{"formula": "tetragonal La2CoNi3As4", "sg": "P-4m2, tetragonal", "xc": "r2SCAN", "total magnetic moment per atom [Bohr magnetons per atom]": 0.16}
{"formula": "monoclinic Zn2CoTeO6", "sg": "C2/c, monoclinic", "xc": "r2SCAN+U", "elastic shear modulus [GPa]": 54.3, "Young modulus [GPa]": 146, "Poisson's ratio σ": 0.34, "ρ_calc [g/cm3]": 5.97, "bulk modulus (K) [GPa]": 153, "universal anisotropy index (5G_V/GR + KV/KR − 6)": 0.80}
{"formula": "trigonal Pu2O2(CN2)", "sg": "P-3m1, trigonal", "xc": "r2SCAN", "average electron effective mass [m_0]": 12.00}
{"formula": "hexagonal Sb2Si3O9", "sg": "P63/m, hexagonal", "xc": "r2SCAN+rVV10 shifted to the HSE06 gap", "photon energy at which the direct absorption coefficient reaches 1 μm⁻¹ [eV]": 6.05, "calculated optical absorption onset relative to Eg [eV]": 0.56, "photon energy at which the direct absorption coefficient reaches 10 μm⁻¹ [eV]": 6.58, "absorption coefficient at 589 nm from direct transitions [per μm]": 0.00, "ideal solar cell efficiency for a 0.5 μm thick absorber with direct absorption only [%]": 0.0}
{"formula": "Cu4Zn3Al", "sg": "I4/mmm", "xc": "r2SCAN", "mean atoms-in-molecules (AIM) basin volume for Cu [Å³]": 13.9, "mean atoms-in-molecules (AIM) basin volume for Zn [Å³]": 12.3, "mean atoms-in-molecules (AIM) basin volume for Al [Å³]": 8.0}
{"formula": "orthorhombic ZnAlMoO4", "sg": "Cmcm, orthorhombic", "xc": "r2SCAN+U", "principal component of the electric field gradient at the zinc site [×10²¹ V/m²]": -8.07, "Zn quadrupolar asymmetry parameter ηQ": 0.96, "unsigned quadrupole coupling constant (QCC) of Zn [MHz]": 23.8, "highest-frequency Zn NQR line [MHz]": 6.34, "principal component of the electric field gradient at the aluminum site [×10²¹ V/m²]": 1.76, "Al quadrupolar asymmetry parameter ηQ": 0.34}
{"formula": "Na2CuP", "sg": "Cmcm", "xc": "r2SCAN", "electron m* (∥ c) [m_0]": 0.12, "electron effective mass me* along the b direction [m_0]": 0.87, "electron effective mass along a [m_0]": 1.0}
{"formula": "hexagonal GdYO2", "sg": "P63/mmc, hexagonal", "xc": "r2SCAN", "Gd 5d orbital occupancy per atom": 1.8, "centre of gravity of the occupied Gd 5d states with respect to the Fermi energy [eV]": -2.39, "Gd 4f orbital occupancy per atom": 7.0, "centre of gravity of the occupied Gd 4f states with respect to the Fermi energy [eV]": -5.49, "Y 4d orbital occupancy per atom": 1.2, "centre of gravity of the occupied Y 4d states with respect to the Fermi energy [eV]": -5.53}